Computed values

- Be2 Cd1 Hg1 Se4 (space group I-4): GGA-PBEsol second-order elastic constant C13 50.78 GPa, second-order elastic constant C33 80.39 GPa, second-order elastic constant C44 37.29 GPa, ν_VRH 0.304, longitudinal sound velocity vl (polycrystalline) 4.076 km s⁻¹, polycrystalline transverse sound velocity 2.162 km s⁻¹